Calculated properties

Ir₂TlPb₂ (P3̄m1), uniaxial ε_[0001] = +2.4%, ε⊥ = 0 / DFT-PBEsol / DOS(EF) 0.334 states/eV per atom / E(ε) − E(0) 5.599 meV atom⁻¹ / uniaxial stress (+ tensile, − compressive) 3.393 GPa
ordered W₀.₅Mo₀.₅S₂ (P6̄m2) / rev-vdW-DF2 / softest optical mode frequency at q = 0 (negative if unstable) 28.63 cm-1
CsAsCl₄ (Cmmm) / DFT-r2SCAN (remark: doubtful) / me* 0.77 m₀
RbSnBr3 (Pm-3m), +1% biaxial strain in the (111) plane, other dimensions held / PBE+D3(BJ)+SOC / me* 0.08 m₀
B₂S₃ (R3̄c) / r2SCAN+rVV10 / softest optical mode frequency at q = 0 (negative if unstable) 46.87 cm-1
ordered Ba₀.₅Sr₀.₅RuO₃ (Imm2), (001) biaxial strain, ε = -2% / SevenNet-l3i5 (machine-learned potential) / mean atomic volume 13 Å³/atom
LiAgF₂ (R3̄m) / DFT-r2SCAN / calculated band gap 2.2 eV
TaW₄Ti₃ (Cmmm) / PW91 / density of states N(E) averaged over approximately EF ± 0.2 eV 1.185 states/eV per atom
CuGaSTe (R3m), uniaxial ε_[0001] = +2%, ε⊥ = 0 / PET-MAD-S 1.6 (machine-learned potential) / E(ε) − E(0) 2.758 meV atom⁻¹ / uniaxial stress (+ tensile, − compressive) 1.833 GPa
CdI₂, nanosheet, in-plane strain: -1.5%, biaxial / DFT-PBEsol / softest optical mode frequency at q = 0 (negative if unstable) 52.14 cm-1
YFeSi (P4/nmm) / DFT-r2SCAN (remark: doubtful: it includes the strain energy of another functional's geometry) / formation enthalpy -0.5 eV/atom
SiSI₂ (C2/m), uniaxial ε_[010] = +3%, ε⊥ = 0 / rVV10 / mean nearest-neighbour distance 2.444 Å / minimum first-shell coordination distance d_min of S 2.072 Å / maximum first-shell S–neighbour separation r_max 2.072 Å